Calculated properties

Compound & Symmetry & Method & Remark & Magnetization M [μB/atom] \\
\hline
Rb8Hg2In5VTe16 & P-42m, No. 111 & r2SCAN+rVV10 & - & 0.00 \\
ZnAl2GeSb4 & P-42m, No. 111 & r2SCAN+rVV10 & - & 0.00 \\
La3Bi5O8I4Br4 & Cmm2 & r2SCAN+rVV10 & - & 0.00 \\
RbSc3Ta2W2O16 & P2/c, No. 13 & HSE06 & - & 0.00 \\
Sc3HfZrCN4 & P63mc & r²SCAN & - & 0.00 \\
orthorhombic diarsenic pentoxide & - & r²SCAN & - & 0.00 \\
Re6OsCN2 & P-6m2, No. 187 & r²SCAN & - & 0.00 \\
magnesium selenide & P63/mmc, No. 194 & rev-vdW-DF2 & - & 0.00 \\
Ba7ZnIr8F48 & P1, No. 1 & r²SCAN & the magnetic order is undecided & 0.12 \\
AgCu3TiS4 & P-43m, No. 215 & HSE06 & - & 0.00 \\
BaGeSiO5 & Pna21, No. 33 & HSE06 & - & 0.00 \\
Na3ReO4(O2) & I4/mcm, No. 140 & r²SCAN & - & 0.00 \\
Nb7O8 & Cmmm, No. 65 & r²SCAN & - & 0.00 \\
SrPb2NdGaTi3O12 & P21, No. 4 & r²SCAN & 4f moments left out & 0.00 \\
W3Si4As2 & I4/mmm, No. 139 & r2SCAN+rVV10 & - & 0.00 \\
MgBeF4 & I41/a, No. 88 & r²SCAN & - & 0.00 \\